Computed values

crystal & symmetry & system & theory & result & experiment \\
\hline
PbRuO$_3$ & Imma & - & HSEsol & net magnetization 0.4 μB per atom & - \\
TaMoN$_2$ & Imm2 & uniaxial strain ∥ [010]: +2.4% & PET-OMAD-S (machine-learned potential) & atomic volume 10 Å3/atom & - \\
C & Ia-3 & - & GW (G0W0@PBE) & theoretical band-gap energy 3.7 eV & C (diamond, Fd-3m): band gap 5.47 eV (undoped) \\
CoCuAl2 & P4/mmm & - & DFT (PBE) & net magnetization 0.1 μB per atom & - \\